First-principles data

r²SCAN gives a pair made of a Zr-on-Sc substitution and an O vacancy in C-type scandium(III) oxide (+1 charge state, on the scandium site with 6 oxygen neighbors between 2.08 and 2.16 Å) an O Bader charge averaged over 2 atoms located 2.2 Å from the center of the defect of -1.40 e, a Bader charge of one O atom 2.4 Å from the defect center of -1.39 e, a Sc Bader charge averaged over 2 atoms located 2.6 Å from the center of the defect of 1.95 e, a Bader charge of one O atom 2.6 Å from the defect center of -1.38 e, a Bader charge of one Sc atom 2.9 Å from the defect center of 1.94 e and an O Bader charge averaged over 2 atoms located 3.0 Å from the center of the defect of -1.39 e.

r2SCAN+rVV10 predicts that one H2 molecule on free-standing monolayer 1H-MoS2 with a vacancy of one Mo and all its six S neighbours (at the transition state for passing through) (remark: the gas bonds to the opening on its way, and may stay there; the molecule splits and forms again on the way; the molecule can also react with the sheet) has a distance between the center of mass and the sheet midplane of 1.96 Å, a lateral COM distance from the defect centre of 1.49 Å, an acute angle between the molecule's axis and the sheet's normal of 49 degrees, an atoms-in-molecules (AIM) net charge of the molecule of -0.02 e, a d_min(H_mol–Mo_sheet) of 2.52 Å and a H-H internuclear distance in the molecule of 0.759 Å.

RPBE//rev-vdW-DF2 gives the elementary step HCOOH* → HCO* + OH* over Ru(0001) in the presence of 2.0 preadsorbed CH2CHCHCH2 species per nm² (surface cell area 1.02 nm²) (remark: not checked against measurements; an adsorbed state may be short-lived) a reaction energy relative to isolated adsorbed species, without coadsorbate interactions of -0.09 eV.

r²SCAN gives a Zn atom (with a share of the trapped electrons; neighbours O at 1.93, 2.00 and 2.12 Å; nearest metal Ga at 2.56 Å; 1.77 Å from the defect) at an O vacancy (charge 0; the missing O was bonded to 1 Ga and 2 Zn; nearest metals Ga at 1.5 Å, Zn at 1.8 Å, Zn at 2.1 Å, Ga at 2.8 Å and Ga at 3.3 Å) in amorphous Ga-Zn oxide (Ga:Zn = 1:1) (remark: not checked against measurements; a learned potential made the glass; with the core hole its sign may differ) an initial-state Zn 1s binding energy relative to the average for zinc in the defect-free film of 0.72 eV and a Zn 1s binding energy shift in the initial-state approximation, relative to the same atom without the defect of 0.69 eV.

optB86b-vdW on r2SCAN geometries predicts that Au migration by the vacancy mechanism in RuSi (space group Pm-3m) (on Ru's site, paired with a vacancy of Ru) (remark: the same calculation in r2SCAN missed its lab check; may not be converged with the cell's size; an upper bound) has an activation energy for diffusion with a frozen-in vacancy concentration of 3.21 eV.

rev-vdW-DF2 gives an ordered monolayer of the alkyne C6H10 (Ge-H* + R-C≡CH → Ge-CH=CHR*, R = butyl) on H–Ge(111) (one H on each surface Ge) (surface density 3.61 molecules per nm², 1 in each cell) (remark: not checked against measurements) a ΔE_rxn per molecule (vs uncoated surface + gas, negative if favourable) of -2.15 eV and a grafting energy per unit area from the vapour onto the ungrafted surface (negative = favourable) of -7.8 eV/nm².

r²SCAN predicts that a pair made of an Al-on-Si substitution and a C vacancy in 4H-carborundum (space group P63mc, No. 186) (on a hexagonal C lattice site and a quasi-cubic Si lattice site, total spin moment 1 μB in the 0 charge state and 0 μB in the -1 charge state) (remark: the spin is unsure; such values missed their lab check) has a relaxation energy in charge state 0, from the equilibrium geometry of charge state -1 of 0.55 eV, a Huang–Rhys factor for lattice relaxation after the charge-state change -1 → 0, evaluated in charge state 0 of 13, an effective vibrational quantum ħΩ at charge 0 along the generalized coordinate Q between charge states 0 and -1 of 37 meV, a relaxation energy in charge state -1, from the equilibrium geometry of charge state 0 of 0.44 eV, a Huang–Rhys factor for lattice relaxation after the charge-state change 0 → -1, evaluated in charge state -1 of 10 and an effective vibrational quantum ħΩ at charge -1 along the generalized coordinate Q between charge states 0 and -1 of 37 meV.

RPBE ΔSCF on r2SCAN+rVV10 geometries predicts that a Cl atom (bonded to Nb, and to Ru of the surface; one of 4 alike) of intact adsorbed NbCl5 on pristine RuAl(110) (areal coverage of 1.00 per square nanometer) (remark: not checked against measurements; at best metastable, as a reacted form is lower) has a ΔEB(Cl 2p3/2) + Φ(adsorbate-free surface), relative to the average over 5 Cl bonded to Nb in gaseous NbCl5 of -2.54 eV.